DFT results

## PtTi (C2/m)
EAM (force field) results
ΔE relative to P213: -101.9 meV per atom